{"compound": "MgTaRh2", "space_group": "P4/mmm", "method": "PET-OMAD-S (machine-learned potential)", "lowest zone-centre optic mode frequency (negative when imaginary) [cm^-1]": 119.8}
{"compound": "AlBP2", "space_group": "R3m", "system": "+1% uniaxial strain along [0001]", "method": "GGA-PBEsol", "lowest zone-centre optic mode frequency (negative when imaginary) [cm^-1]": 132.4, "mean phonon thermal conductivity κ_ph at a temperature of 300 K [W/m-K]": 62.30, "in-plane (⊥ c) lattice thermal conductivity at 300 K [W/m-K]": 63.12, "c-axis lattice thermal conductivity at 300 K [W/m-K]": 60.66, "isotopically pure lattice thermal conductivity κ_pure at 300 K, averaged over x, y and z [W/m-K]": 63.23}
{"compound": "SrGa2O4", "space_group": "Fd-3m", "method": "GGA-PBEsol", "lowest zone-centre optic mode frequency (negative when imaginary) [cm^-1]": 130.4, "mean high-frequency relative permittivity": 4.169, "direction-averaged n(0)": 2.042, "refractive index difference n_e − n_o": 0.000}
{"compound": "MnSn", "space_group": "P6/mmm", "method": "HISS", "remark": "doubtful", "lowest zone-centre optic mode frequency (negative when imaginary) [cm^-1]": 59.94}
{"compound": "VPtGe", "space_group": "P21/m", "method": "GGA-PBEsol", "lowest zone-centre optic mode frequency (negative when imaginary) [cm^-1]": 100.0}
{"compound": "Cu5InP", "space_group": "P4/mmm", "method": "GGA-PBEsol", "lowest zone-centre optic mode frequency (negative when imaginary) [cm^-1]": 91.08, "basal-plane resistivity due to electron-phonon scattering at 300 K [μΩ cm]": 8.753, "phonon contribution to the c-axis resistivity at 300 K [μΩ cm]": 10.76, "electron-phonon coupling constant λ": 0.297, "300 K electron mean free path [nm]": 13.22}
{"compound": "ordered CaZn0.5Cd1.5GaAl", "space_group": "C2", "method": "GGA-PBEsol", "lowest zone-centre optic mode frequency (negative when imaginary) [cm^-1]": 48.49}
{"compound": "ordered Ga0.5Al0.5N", "space_group": "P4/mmm", "system": "at 12 GPa", "method": "WC", "lowest zone-centre optic mode frequency (negative when imaginary) [cm^-1]": 244.0}